DFT results

[DD-RSH-CAM] trigonal CsPtO6I (P312, no. 149): computed band gap = 5.80 eV
[DD-r2SCANH] trigonal yttrium monoaluminate (P3m1, no. 156): computed band gap = 5.63 eV
[HSE06+D3(BJ)] rhombohedral zirconium(IV) telluride (R-3m, no. 166), uniaxial strain ∥ [11-20]: +2.4%, transverse dimensions constant: computed band gap = 0.00 eV
[HSE06] orthorhombic SrPtO3 (Cmcm, no. 63): computed band gap = 2.89 eV
[HISS+SOC] molybdic anhydride-II (P21/m, no. 11), under uniaxial strain of -1.5% in the [001] direction: computed band gap = 3.97 eV [experiment: unstrained MoO3 (α): band gap = 3.0 eV (approximate, reported values vary from 2.7 to 3.2 eV)]
[r2SCAN+rVV10] cubic Ti2AgGa (Fm-3m, no. 225): computed band gap = 0.00 eV
[LDA] cubic Mg2SiSe4 (Fd-3m, no. 227): computed band gap = 0.00 eV
[HSE06] L21 TiCo2Al, under uniaxial strain of +2% in the [110] direction (remark: doubtful): computed band gap = 0.00 eV
[r2SCAN] tetragonal ordered SrS0.5Se0.5 (P4/mmm, no. 123), (110) biaxial strain, ε_∥ = -2.25%, ε_⊥ = 0: computed band gap = 2.63 eV
[PBEsol+D3] orthorhombic indium antimonate (Cmcm, no. 63), with the lattice vectors of InAsO4: computed band gap = 0.95 eV
[HSE06] rhombohedral Rb3YBr6 (R-3, no. 148), with the lattice vectors of Rb3ScBr6: computed band gap = 5.66 eV
[r2SCAN] orthorhombic AgAlTeSe (I212121, no. 24): computed band gap = 1.61 eV